DFT results

α-Ti (space group P63/mmc) by r²SCAN → basal-plane ρλ 12.94 10⁻¹⁶ Ω m², ρ0λ along c 10.44 10⁻¹⁶ Ω m²